We ran r2SCAN on an O atom (bonded to 2 Ga and 1 Zn; 3.33 Å from the defect) at an O vacancy holding one H (charge -1; as H on metal; the missing O was bonded to 1 Ga and 3 Zn; nearest metals Zn at 2.0 Å, Ga at 2.2 Å, Zn at 2.5 Å, Zn at 2.5 Å and Zn at 2.7 Å) in amorphous InGaZnO4 of low density (5.53 g/cm³) (remark: such values missed their lab check; a learned potential made the glass; it may ionize in a larger cell; metals trap two of the electrons, and in HSE06 such forms are almost never as stable as charge +1) and found that its ¹⁷O QCC (C_Q) is 5.51 MHz and its asymmetry parameter η of the electric field gradient tensor is 0.33.